Simulation summary

germanium, point defect Na_i, defect charge of +1 by r2SCAN => d(Na–Ge) for the 4 closest Ge atoms 2.61 Å, Na–Ge stretching force constant for the 4 nearest Ge neighbors 3.8 eV/Å², d(Na–Ge) for the 5th–10th nearest Ge atoms 2.89 Å, bond-stretching force constant k between Na and its 5th through 10th closest Ge atoms 1.6 eV/Å²